{"compound": "strontium vanadium oxide SrVO3", "space_group": "P2_1/m", "method": "PBEsol", "bulk modulus [GPa]": 83}
{"compound": "C3CsMnN3", "space_group": "Fm-3m", "system": "-2.25% uniaxial strain along [111], other dimensions held", "method": "HSE06", "total magnetic moment per atom [μB per atom]": 0.1}
{"compound": "Ca-Mg-Sn-Al compound CaMgSn2Al", "space_group": "I-4m2", "method": "optPBE-vdW", "heat of formation [eV/atom]": -0.3}
{"compound": "Ag2RaS4Si", "space_group": "I222", "method": "HSE06", "lattice parameter a [Å]": 6.631, "b [Å]": 7.092, "c-axis lattice parameter [Å]": 8.240, "crystal density [g/cm3]": 5.126, "⟨d_NN⟩ [Å]": 2.370, "smallest first-neighbour distance of silver [Å]": 2.484}
{"compound": "Cu-Ga compound Cu8Ga", "space_group": "I4/mmm", "method": "SevenNet-0 (machine-learned potential)", "elastic stiffness constant C44 [GPa]": 40.41, "ν_H": 0.394, "longitudinal sound velocity v_l (polycrystalline) [km/s]": 4.373, "polycrystalline shear wave velocity [km/s]": 1.826, "Debye characteristic temperature from elastic data [K]": 267.4}
{"compound": "AsB2Sb", "space_group": "P-4m2", "method": "HSE06", "elastic stiffness constant C33 [GPa]": 247.9, "elastic stiffness constant C44 [GPa]": 129.5, "ν_H": 0.158, "Vickers hardness (empirical model) [GPa]": 16.85, "longitudinal sound velocity v_l (polycrystalline) [km/s]": 6.891, "polycrystalline shear wave velocity [km/s]": 4.393}
{"compound": "zinc selenide ZnSe", "space_group": "P6_3mc", "system": "-2.4% uniaxial strain along [11-20]", "method": "GW (G0W0@PBE)", "calculated band-gap energy [eV]": 2.4, "measured": "unstrained ZnSe (F-43m): band gap = 2.7 eV (bulk)"}
{"compound": "Mg2Sc2Pt3", "space_group": "R-3m", "method": "TPSS", "calculated band-gap energy [eV]": 0.0}
{"compound": "Al3As2Bi2In", "space_group": "P3m1", "system": "on the lattice of InAl3As2Sb2", "method": "HSE06", "calculated band-gap energy [eV]": 0.0}
{"compound": "AgCuO3Sb", "space_group": "Pc", "system": "at 10 GPa", "method": "HSE06", "remark": "doubtful", "hole conductivity effective mass (directional harmonic mean) [m₀]": 2.525}
{"compound": "barium lanthanum cobalt oxide Ba2LaCoO6", "space_group": "Fm-3m", "method": "BEEF-vdW", "electronic DOS in a window of about ±0.2 eV centered on the Fermi energy [states/eV per atom]": 0.603, "spin polarisation near the Fermi level [%]": -98.97, "highest spin moment of any atom [Bohr magnetons]": 1.332}
{"compound": "cooperite (PtS)", "system": "-0.75% biaxial strain in the (001) plane", "method": "PBEsol", "remark": "without LO-TO splitting", "top zone-centre optical mode [cm-1]": 479}
{"compound": "tetragonal tungsten bronze K2LaNb5O15", "space_group": "P4/mbm", "method": "r2SCAN", "wavenumber of the lowest-lying optical phonon at the Brillouin zone centre (negative if imaginary) [cm-1]": -209.4, "average high-frequency dielectric constant": 5.405, "long-wavelength refractive index n_∞ averaged over polarisation directions": 2.325, "optical birefringence (extraordinary minus ordinary)": 0.054}
{"compound": "cesium cobalt oxide CsCoO2", "space_group": "Fd-3m", "method": "r2SCAN", "total magnetic moment per atom [μB per atom]": 1.0}
{"compound": "cesium sodium iridium chloride Cs2NaIrCl6", "space_group": "Fm-3m", "system": "on the lattice of Cs2AgIrCl6", "method": "HSE06", "calculated E_g^dir [eV]": 3.133, "hole conductivity effective mass (directional harmonic mean) [m₀]": 2.816}
{"compound": "BeSeTeZn", "space_group": "Pmm2", "system": "-3% biaxial strain in the (010) plane, other dimensions held", "method": "HSE06", "calculated band-gap energy [eV]": 2.1}
{"compound": "titanium vanadium chromium nitride TiVCr2N4", "space_group": "Pmm2", "system": "at 4.5 GPa", "method": "HSE06", "remark": "doubtful: the run may have ended in a false, metastable or unconverged electronic or spin state", "total magnetic moment per atom [μB per atom]": 0.4}
{"compound": "potassium indium selenide KInSe", "space_group": "Cmcm", "method": "vdW-DF", "remark": "doubtful: the gap is so narrow that the bands may be crossed or inverted", "calculated E_g^dir [eV]": 0.053}
{"compound": "sodium iron phosphide NaFeP", "space_group": "P4/nmm", "system": "at 1.5 GPa", "method": "vdW-DF-cx", "average volume per atom [Å³/atom]": 16}
{"compound": "manganese silicide MnSi2", "space_group": "P4/mmm", "method": "PBEsol", "bulk modulus [GPa]": 177}
{"compound": "zinc gallium aluminum sulfide ZnGaAlS4", "space_group": "I-4", "system": "+1.2% biaxial strain in the (001) plane", "method": "PBEsol", "average volume per atom [Å³/atom]": 21}
{"compound": "V-W compound V3W", "space_group": "Immm", "method": "r2SCAN", "lattice parameter a [Å]": 3.043, "b [Å]": 4.307, "c-axis lattice parameter [Å]": 8.522, "crystal density [g/cm3]": 10.01, "⟨d_NN⟩ [Å]": 2.613}
{"compound": "Mn-Ir-In compound MnIr2In4", "space_group": "R-3m", "method": "MACE-MPA-0 (machine-learned potential)", "remark": "not the ground state", "wavenumber of the lowest-lying optical phonon at the Brillouin zone centre (negative if imaginary) [cm-1]": 46.38}
{"compound": "AlMoIrRh", "space_group": "Pmmm", "method": "HSE06", "heat of formation [eV/atom]": -0.4}